DFT results

tetragonal BPS₄(100) surface in No. 82, d_slab = 5.3 Å | DFT (r2SCAN) | surface energy γ: 0.5 J/m2
rhombohedral Mo₂N(101̄1) surface in No. 166, d_slab = 7.4 Å | MACE-MPA-0 (machine-learned potential) | surface energy γ: 1.8 J/m2
tetragonal LaAlGe(110) surface in No. 109, d_slab = 7.7 Å | DFT-PBEsol | surface energy γ: 1.2 J/m2
NiW in P4/mmm, (110) surface, 11.2 Å film | WC (remark: doubtful: it includes the strain energy of another functional's geometry) | surface energy γ: 3.0 J/m2
monoclinic Au₂InSb(100) surface in No. 11, d_slab = 11.2 Å | DFT-PBE | surface energy γ: 0.4 J/m2
orthorhombic MgZnF₄(100) surface in No. 65, d_slab = 10.1 Å | SevenNet-l3i5+D3(BJ) (machine-learned potential) | surface energy γ: 0.7 J/m2
orthorhombic Cd₃SSe₂(010) surface in No. 44, d_slab = 19.1 Å | DFT-PBE | surface energy γ: 0.3 J/m2
orthorhombic PtSi(001) surface, d_slab = 9.0 Å | DFT-PBE | surface energy γ: 1.5 J/m2
Ca2Y2CAs2 in P-6m2, (11-20) surface, 8.3 Å film | DFT (LDA) (remark: doubtful: it includes the strain energy of another functional's geometry) | surface energy γ: 0.9 J/m2
tetragonal TiWRh₂(110) surface in No. 123, d_slab = 7.9 Å | PET-OMAD-S (machine-learned potential) | surface energy γ: 2.5 J/m2
rock-salt PbSe(001) surface in No. 225, d_slab = 9.2 Å | DFT-PBE (remark: doubtful: it includes the strain energy of another functional's geometry) | surface energy γ: 0.3 J/m2
monoclinic TiMoSi₂(010) surface in No. 11, d_slab = 7.9 Å | DFT (LDA) | surface energy γ: 2.4 J/m2